| formula | symmetry | method | unit-cell parameter a [Å] | lattice parameter c [Å] | crystal density [g/cm3] | average nearest-neighbor distance [Å] | minimum first-shell distance around Hf [Å] | first-shell Hf bond distance (max.) [Å] |
|---|---|---|---|---|---|---|---|---|
| Ti₄HfCN₄ | R3m, No. 160 | DFT (PBEsol) | 3.038 | 37.04 | 7.372 | 2.134 | 2.187 | 2.195 |